## Al₆Ag₆Ti [Immm, orthorhombic]
PET-OMat-S (machine-learned potential) results
shear modulus (Hill average): 36.52 GPa
Young's modulus (Hill average): 96.01 GPa
Poisson's ratio (Hill average): 0.314
longitudinal speed of sound in a polycrystal: 4.667 km/s
transverse speed of sound in a polycrystal: 2.428 km/s
elastic Debye temperature: 310.6 K

## Ba₂NaO₆I [Fm3̄m, cubic]
SevenNet-l3i5 (machine-learned potential) results
volume: 15 Å³ per atom